DFT results

[r²SCAN] RhPd4 (R-3m), (10-11) surface, 9.4 Å film: average DOS within approximately ±0.2 eV of the Fermi level = 1.882 states/eV per atom
[HSE06] hafnium tantalum niobium carbide HfTa2Nb2C5 (R-3m), Zr substitutional on Ta (Zr_Ta), 1/8 substitution: average DOS within approximately ±0.4 eV of the Fermi level = 0.237 states/eV per atom
[r²SCAN] Ba-Mg-Sn compound Ba2Mg6Sn3 (P-62m), (10-10)-oriented surface, film thickness 22.7 Å: electron work function = 3.01 eV
[HSE06] CsK2ScP2O8 (P-3m1): calculated widest band gap in the vicinity of the Fermi level = 6.147 eV, calculated energy separation between the highest filled and lowest empty states = 6.147 eV
[PET-OMAD-S (machine-learned potential)] Hf4Zr4CN (C2/m): average volume per atom = 18.4 A^3/atom
[PBEsol] rosiaite-type manganese antimonate, (11-20)-oriented surface, film thickness 10.4 Å: electron work function = 5.85 eV
[HSE06] AgGaSTe (I2_12_12_1): average volume per atom = 26.0 A^3/atom
[r²SCAN+D3(BJ)-ATM] lanthanum indate (P6_3/mmc), Sr substitutional on La (Sr_La), 1/6 substitution: net μ_spin per cell = 1 μB, largest local spin magnetic moment μ_spin = 0.083 μB